We ran PET-OMat-S (machine-learned potential) on cubic copper nitride (+0.75% biaxial strain in the (001) plane) and found that its strain energy per atom is 1.308 meV per atom and its avg. in-plane stress (+ = tension) is 2.017 GPa.
We ran DFT-PBEsol on niobium oxyphosphate (NbPO5) [P4/nmm] (+1.6% biaxial strain in the (100) plane, other dimensions held) and found that its strain energy per atom is 4.788 meV per atom and its avg. in-plane stress (+ = tension) is 3.761 GPa.
We ran DFT-r2SCAN on AgGaCl3Br [P1] (+1% uniaxial strain along [100]) and found that its strain energy per atom is 0.046 meV per atom and its longitudinal stress in uniaxial tension (+) or compression (−) is 0.040 GPa.
When K2 Na2 O1 Se1 [P4mm] (-1.6% biaxial strain in the (100) plane) is calculated with DFT (LDA), the strain energy per atom is 2.529 meV per atom and the avg. in-plane stress (+ = tension) is -1.270 GPa.
We ran r²SCAN-L on wolframite-type ScNbO4 [P2/c] (+3% biaxial strain in the (001) plane, other dimensions held) and found that its strain energy per atom is 23.28 meV per atom and its avg. in-plane stress (+ = tension) is 10.66 GPa.
When ZrO2 [P42/nmc] (+3% uniaxial strain along [100]) is calculated with DFT-PBEsol, the strain energy per atom is 6.835 meV per atom and the longitudinal stress in uniaxial tension (+) or compression (−) is 6.699 GPa.
We ran DFT-PBEsol on Cd1 Mg1 Se2 Te4 Zn4 [C222] (+3.6% shear strain between [100] and [010]) and found that its strain energy per atom is 2.713 meV per atom and its shearing stress (τ) is 0.872 GPa.
When Cs2KMoBrF5 [I4mm] (+3% biaxial strain in the (001) plane, other dimensions held) is calculated with CHGNet 0.3.0+D3(BJ) (machine-learned potential), the strain energy per atom is 6.476 meV per atom and the avg. in-plane stress (+ = tension) is 1.412 GPa.
When TiPt4Al [Cmmm] (+1% biaxial strain in the (001) plane) is calculated with EAM (force field) (remark: doubtful: it relaxed to a cell whose proportions differ from the given one's by over 8%), the strain energy per atom is 1.428 meV per atom and the avg. in-plane stress (+ = tension) is 1.436 GPa.
We ran MACE-MPA-0 (machine-learned potential) on TaNb3AsBi3 [Pmm2] (-2.4% uniaxial strain along [010]) and found that its strain energy per atom is 2.083 meV per atom and its longitudinal stress in uniaxial tension (+) or compression (−) is -1.226 GPa.
When indium nitride (InN) [F-43m] (+2.4% biaxial strain in the (001) plane, other dimensions held) is calculated with PET-OMAD-S+D3(BJ) (machine-learned potential), the strain energy per atom is 15.26 meV per atom and the avg. in-plane stress (+ = tension) is 6.329 GPa.
When B1 N4 P1 Si1 [R3] (+1.5% biaxial strain in the (10-10) plane) is calculated with PBEsol+D3, the strain energy per atom is 7.269 meV per atom and the avg. in-plane stress (+ = tension) is 6.411 GPa.